Computed values

Within HSE06 on r²SCAN+rVV10 geometries, a freestanding HfO2 membrane with (100) faces and 8 cation layers, derived from the tetragonal P42/nmc polymorph (nitrogen incorporated at both surfaces, 1 × (2 N replacing 3 O) per side in each 37 Å² surface cell, axes of the 3.6 × 3.6 × 5.2 Å cell) (remark: not checked against measurements; it may have no barrier to the lower form; only metastable; the k-mesh can miss a band edge) is found to have a two-surface average ionization energy (IE) of 6.21 eV, an electron affinity χ (two-surface average) of 1.61 eV and a theoretical VBM–CBM gap (counting any surface states) of 4.60 eV.

A Zn atom (neighbours O at 1.92, 2.01 and 2.10 Å; H at 1.74 Å; nearest metal Zn at 2.91 Å; 1.74 Å from the defect) at an O vacancy holding one H (charge 0; as H on metal; the missing O was bonded to 2 In and 2 Zn; nearest metals In at 1.8 Å, In at 2.2 Å, Zn at 2.3 Å, Zn at 2.5 Å and Ga at 4.0 Å) in amorphous InGaZnO4 with a low mass density of 5.24 g cm⁻³ was studied in HSE06 on r²SCAN geometries (remark: not checked against measurements; a learned potential made the glass; the isotropic part lacks core polarization; this form is never the stable one in HSE06), where its Fermi contact term a_iso for ⁶⁷Zn equals 37.9 MHz, its ⁶⁷Zn HFC tensor principal value of least magnitude equals 34.7 MHz, its ⁶⁷Zn hyperfine principal value (intermediate in magnitude) equals 35.5 MHz and its largest-magnitude principal component of the zinc-67 hyperfine interaction equals 43.5 MHz.

Within r²SCAN+rVV10, an adsorbed Cu5 cluster on fully passivated Si(100)-(2×1) with one Si–OH and one Si–H bond per dimer and every OH on the same side of the dimer row (minimum-energy configuration found, non-reacted with the surface) (remark: this method missed its lab check; an atom lies within the surface; rests on an intact structure that is metastable against reacting with the surface) is found to have an E_form per atom (vs. bulk metal) of 1.24 eV, an energy released per atom on forming the adsorbed cluster from free gas-phase atoms (positive if exothermic) of 2.89 eV and an energy to split into supported clusters of 3 and 2 atoms of 1.23 eV.

a single Ru adatom at an A step (with a square microfacet), with Al in every third site of its edge, of Ru(0001) was studied in transition-state theory on RPBE with PBEsol's prefactor (remark: the same calculation in r2SCAN+rVV10 missed its lab check on barriers; the added element's arrangement is assumed), where its hopping rate per path for step descent at 25 °C equals 0.00086 s⁻¹, its hopping rate per path for step descent at 100 °C equals 1.1 s⁻¹, its hopping rate per path for step descent at 250 °C equals 3900 s⁻¹ and its hopping rate per path for step descent at 400 °C equals 350000 s⁻¹.